orthorhombic BiNa6H2Cl [Pmn21, #31] by a fit to the RPA's screening (on r²SCAN's bands) => inverse range of the screening 1.04 Å⁻¹
CsCuHfTe2S [Cmcm] by mBJ => theoretical excess of the least direct gap over the band gap in mBJ 0.00 eV
orthorhombic U2GdO6F [Aem2, #39] by the learned potential PET-OMATPES, at its own relaxed structure and not DFT's => formation energy in a learned potential, at its own relaxed structures -3.696 eV per atom
hexagonal scandium rhodium boride (ScRh3B2) [P6/mmm, #191] by r²SCAN => formation energy -0.71 eV per atom